DFT results

When Ba2In6PdRh (space group Immm) is calculated with r²SCAN, the zz component of the Pd electric-field-gradient tensor in its principal axis system is -0.94 ×10²¹ V/m², the EFG asymmetry parameter η at the Pd site is 0.07, the size of the Pd NMR quadrupolar coupling CQ is 15.0 MHz and the highest NQR transition frequency for Pd is 4.49 MHz.

When InP3Sr3 (space group Cmce) is calculated with r2SCAN+rVV10, the effective electron mass in the c direction is 0.47 m_e, the me*[010] is 0.52 m_e and the effective electron mass in the a direction is 0.78 m_e.

When Ru2Te3Se (space group Pm) is calculated with r2SCAN+rVV10, the bare plasma frequency ωpl is 1.57 eV, the rms Fermi velocity ⟨v_F²⟩^(1/2) is 2.88 ×10⁵ m/s, the resistivity–mean free path product (ρλ) is 77.0 ×10⁻¹⁶ Ω m², the ħω_p,min is 1.43 eV, the largest principal plasma frequency is 1.82 eV and the ρλ product along the best axis is 55.4 ×10⁻¹⁶ Ω m².

We ran r²SCAN on AgAlGa2 (space group P3m1) and found that its zz component of the Ag electric-field-gradient tensor in its principal axis system is 0.88 ×10²¹ V/m², its EFG asymmetry parameter η at the Ag site is 0.00 and its zz component of the Al electric-field-gradient tensor in its principal axis system is 0.00 ×10²¹ V/m².

We ran r²SCAN on N5OTi6 (space group C2/m) and found that its bare plasma frequency ωpl is 4.81 eV, its rms Fermi velocity ⟨v_F²⟩^(1/2) is 4.12 ×10⁵ m/s, its resistivity–mean free path product (ρλ) is 9.55 ×10⁻¹⁶ Ω m², its ħω_p,min is 3.98 eV, its largest principal plasma frequency is 5.24 eV and its ρλ product along the best axis is 8.36 ×10⁻¹⁶ Ω m².

We ran r²SCAN on CN3Ti8 (space group C2/m) and found that its logarithmic volume derivative of the magnetic moment is 0.91 and its bulk modulus B is 174 GPa.

When GaPSc2 (space group Cmcm) is calculated with r²SCAN, the Bader partial charge averaged over Sc sites is 1.61 e, the Bader partial charge averaged over Ga sites is -1.36 e and the Bader partial charge averaged over P sites is -1.86 e.

When Al2NbV8 (space group C2/m) is calculated with r²SCAN, the enthalpy of formation is -0.10 eV/atom.

We ran r²SCAN on AuNi3Si6 (space group R-3m) and found that its imaginary part of the interband dielectric function at 3 eV is 20 and its imaginary part of the interband dielectric function at 5 eV is 11.

When Br5FrK4 (space group Immm) is calculated with r2SCAN+rVV10, the zz component of the Fr electric-field-gradient tensor in its principal axis system is 15.5 ×10²¹ V/m² and the EFG asymmetry parameter η at the Fr site is 0.49.

We ran r2SCAN+rVV10 shifted to the HSE06 gap on ordered Cs0.5Rb0.5Br (space group P4/mmm) and found that its E_onset (direct absorption, α = 1/μm) is 5.46 eV, its theoretical onset–gap separation (E_onset − E_gap) is 0.03 eV, its E_onset (direct absorption, α = 10/μm) is 6.26 eV, its direct absorption coefficient at 589 nm is 0.00 per μm and its theoretical maximum power conversion efficiency of a 0.5 μm thick solar cell from direct absorption is 0.0 %.

We ran r²SCAN on AlCs2O12Pu3 (space group R-3m) and found that its magnetization M is 0.17 μ_B/atom.

We ran HSE on Li5MnO4 (space group P-1) and found that its max. abs. magnetic moment per Mn atom (within atomic spheres) is 3.31 μB.

When Ca2HoO6Ta (space group P2_1/c) is calculated with r2SCAN shifted to the HSE06 gap (remark: 4f levels left out), the E_onset (direct absorption, α = 1/μm) is 5.86 eV, the theoretical onset–gap separation (E_onset − E_gap) is 0.16 eV, the E_onset (direct absorption, α = 10/μm) is 6.02 eV, the direct absorption coefficient at 589 nm is 0.00 per μm and the theoretical maximum power conversion efficiency of a 0.5 μm thick solar cell from direct absorption is 0.0 %.

When Ag2PbZrF8 (space group Pmmm) is calculated with r2SCAN shifted to the HSE06 gap, the refractive index along the a axis at 589 nm is 1.70, the refractive index along the b axis at 589 nm is 1.72 and the refractive index along the c axis at 589 nm is 1.71.

We ran r²SCAN on Mg4Rh2Sr (space group P4_2/mnm) and found that its Rh 4d orbital occupancy per atom is 9.1 and its EF-referenced center of mass of the occupied Rh 4d partial DOS is -1.74 eV.